DFT results

compound & space group & system & functional & remark & result \\
\hline
Ca2Pb2YInTe6 & C2/m & - & r2SCAN meta-GGA & - & volume 33.9 Å³ per atom \\
Al4RhF15 & R-3c & - & r2SCAN meta-GGA & - & volume 10.8 Å³ per atom \\
Cd3TeSe2 & Fdd2 & - & HSE06 hybrid DFT & - & calculated Eg 1.44 eV \\
(001)-oriented Ba4As2Te surface & Pnma & - & r2SCAN+rVV10 & - & surface energy 0.51 J m⁻² \\
Rb3K9SiTe3F10 & R32 & - & HSE06 hybrid DFT & - & E_f -2.38 eV per atom \\
Cu3HfTa3O11 & R-3c & ion: O, by: vacancy, directions: 1 & r2SCAN+U (on a learned potential's structures, which DFT didn't relax again where its forces were small, with any size correction from that potential's own relaxations) & here with no correction for the supercell's size & activation energy for oxygen migration by the vacancy mechanism along the most favourable path 0.23 eV \\
AlOsNCl6 & Pc & - & r2SCAN+rVV10 & - & E_f -0.94 eV per atom \\
Hf2Si2TeSe & P4mm & - & r2SCAN+rVV10 & - & E_f -0.96 eV per atom \\
LiLaH2O & Pnma & - & r2SCAN meta-GGA & - & calculated Eg^dir 2.13 eV \\
Rb2Mg2BrCl5 & P4/mmm & - & r2SCAN+rVV10 & - & volume 25.4 Å³ per atom \\
(100)-oriented Hf3N4 surface & I4/mmm & - & RPBE & - & O adsorption energy (RPBE) 0.71 eV \\
BeSiP2 & I-42d & - & HSE06 hybrid DFT & - & calculated Eg^dir 1.85 eV \\
Zr2InCSb & P3m1 & - & r2SCAN meta-GGA & - & calculated Eg 0.00 eV \\
KThPt4 & P6/mmm & - & r2SCAN meta-GGA & - & E_f -0.72 eV per atom \\
Ge2Te3 & P-31m & - & r2SCAN+rVV10 & - & exfoliation energy 21.8 meV/Å^2; exfoliation energy excluding the vdW contribution 6.8 meV/Å^2 \\
Nb3MoTe2 & P4mm & - & rev-vdW-DF2 & - & volume 21.1 Å³ per atom \\